According to B2GP-PLYP-D3(BJ)//ωB97X-D3(BJ), dissociative electron attachment to gas-phase CH₃CF₃ yielding CH₃CF₂⁻ + F (parent molecule: 1,1,1-trifluoroethane) (remark: not checked against measurements) has a 0 K thermochemical threshold energy of 4.72 eV.
At the RPBE + defect scattering theory level, Al on Ca's site in Al2Ca [Fd-3m] (remark: not checked against measurements) shows a residual resistivity per atomic percent in the dilute limit of 5.96 μΩ cm per at.%.
According to r2SCAN meta-GGA, As substituting for Si at the coincidence interface of Si-terminated CoSi2(111) with N-terminated WC-type TaN(0001) (substituting for Si 2.0 Å from the interface plane, one solute atom per 0.86 nm², matched at 7:12 surface cells, rotated by 10.9°, TaN strained by -2.2% and -2.2%) (remark: not checked against measurements; an idealized interface, with no sites tried inside the TaN; a lower structure may exist; the clean interface may be only metastable) has a segregation energy relative to a substitutional site in bulk CoSi₂ (negative = favorable segregation) of -0.34 eV.
At the transition-state theory on optB88-vdW//r2SCAN+rVV10 level, trichloro(cyclopentadienyl)hafnium adsorbed on a full inhibitor layer of bis(dimethylamino)dimethylsilane (bound by SiMe2(NMe2)2 + H* → SiC4H12N* + C2H7N; 2.1 per nm²), less one molecule per cell, on amorphous SiO₂ with 4.1×10¹⁴ OH/cm² (supercell area of 1.45 nm²) (remark: not checked against measurements; one patch of a glass that a learned potential made; the reference layer relaxed to a lower form; the slab has a lower form; with estimated vibrations) shows a molecular desorption activation energy from the local Arrhenius slope at 250 °C of 0.83 eV, a log10 of the molecular desorption rate constant in s⁻¹ at 150 °C of 7.8, a log10 of the molecular desorption rate constant in s⁻¹ at 250 °C of 9.8 and a log10 of the molecular desorption rate constant in s⁻¹ at 350 °C of 11.0.
At the r2SCAN-D4//PBE0-D3(BJ) level, the gas-phase reaction TiH(OMe)3 → TiH(OMe)2 + OMe (remark: not checked against measurements) shows a bond-breaking enthalpy at 298 K of 425.9 kJ/mol.
At the r2SCAN-D4//ωB97X-D3(BJ) level, the SiCl₂(NH₃)⁺ + Cl + 2e⁻ channel in electron ionization of gaseous SiCl₃(NH₃) (remark: not checked against measurements) shows a 0 K thermochemical threshold energy of 10.09 eV.
According to scalar-relativistic CCSD(T), a free pair of neutral hydrogen and tantalum atoms (head-on approach along the lowest potential curve found, at the stated c.m. energy) (remark: not checked against measurements; lacks spin-orbit coupling, which matters here) has a distance of closest approach at 1 eV of 1.220 Å, a distance of closest approach at 3 eV of 1.134 Å, a distance of closest approach at 10 eV of 0.964 Å, a distance of closest approach at 30 eV of 0.761 Å and a distance of closest approach at 100 eV of 0.541 Å.
According to harmonic transition-state theory on optB88-vdW//rev-vdW-DF2, chlorine transfer to the surface (Al(CH₃)₂Cl* → Al(CH₃)₂* + Cl*) on θ-CuAl₂(001) with Al termination and an initial N adatom density of 10.9 nm⁻² (A = 1.46 nm²) (remark: the same calculation in rev-vdW-DF2 missed its lab check on clean surfaces' barriers; the surface itself rearranges; may include a further rebuilding of the surface; any barrier to entering the layer is left out) has a log10 of the reactive sticking coefficient at 300 °C, neglecting site blocking by the layer of 0.0.
According to r2SCAN+rVV10, one He atom in amorphous Ta2O5 (at one cell's bottleneck, in a ring of 7 Ta and 7 O atoms, centred 1.73 Å from the nearest atom of the undisturbed glass, closest contact He to O 2.09 Å) (remark: not checked against measurements; a learned potential made the glass) has a gas permeation barrier, taken as the maximum insertion energy along the easiest path through the glass with respect to the free gas of 0.81 eV, a percolation barrier for diffusion through the glass, measured from the deepest site of 0.83 eV and a zero-point energy correction to the permeation barrier of 0.06 eV.
According to B2GP-PLYP-D3(BJ)//ωB97X-D3(BJ), dissociative electron attachment to gas-phase ReOCl yielding ReO⁻ + Cl (remark: not checked against measurements) has a 0 K thermochemical threshold energy of 3.34 eV.
At the r2SCAN + Boltzmann transport with a constant mean free path level, D022-TiGa₃ (at the r2SCAN equilibrium geometry) (remark: this method missed its lab check) shows an apparent carrier concentration from the magnitude of the mean Hall coefficient at 295 K of 2.82 ×10²² cm⁻³ and a μ_H(295 K) per nm of mean free path of 1.55 cm²/(V s).
According to r2SCAN-D4//ωB97X-D3(BJ), dissociative electron attachment to gas-phase AsH₂Cl yielding AsH₂⁻ + Cl (remark: not checked against measurements) has a 0 K thermochemical threshold energy of 1.95 eV.
At the detailed balance with unit sticking on rev-vdW-DF2 level, C₆H₆_ads on iridium (111) (remark: this method missed its lab check on binding energies) shows a base-10 logarithm of the desorption rate constant in s⁻¹ at 200 °C of -6.0, a base-10 logarithm of the desorption rate constant in s⁻¹ at 300 °C of -1.8 and a base-10 logarithm of the desorption rate constant in s⁻¹ at 400 °C of 1.1.
According to PBEsol on HSE06 geometries, Sn(Zn) in wurtzite ZnO (+1 charge state, S = 1/2, near-C3v symmetry) (remark: probably depends on the cell's size) has a total oxygen spin population of 0.61 electrons, a total tin spin population of 0.10 electrons and a total zinc spin population of 0.29 electrons.
According to LAK on r2SCAN geometries, an O atom (bonded to 1 In, 1 Ga and 1 Zn; 3.00 Å from the defect) at an O vacancy holding two H (charge +2; as one H on metal and a hydroxyl; the missing O was bonded to 1 In and 3 Zn; nearest metals Zn at 1.9 Å, In at 1.9 Å, Zn at 2.0 Å, Zn at 3.1 Å and Zn at 3.2 Å) in InGaZnO₄ (amorphous, low density, 4.75 g/cm³) (remark: such values missed their lab check; a learned potential made the glass) has an oxygen-17 quadrupolar coupling C_Q of 4.12 MHz.
At the harmonic transition-state theory on r2SCAN+rVV10//rev-vdW-DF2 level, H₂* dissociation to 2 H* on Mo(321) pre-covered with 7.2 C atoms/nm² (A = 1.11 nm²) (remark: the same calculation in rev-vdW-DF2 missed its lab check on clean surfaces' barriers; the surface itself rearranges) shows a log10 of the rate constant of the forward reaction in s⁻¹ at 200 °C of 13.0, a log10 of the rate constant of the forward reaction in s⁻¹ at 300 °C of 13.0, a log10 of the rate constant of the forward reaction in s⁻¹ at 400 °C of 13.0, a log10(k_rev/s⁻¹) at 300 °C, per site at unit coverages of 5.3 and a log10 of the reactive sticking coefficient at 300 °C, neglecting site blocking by the layer of 0.0.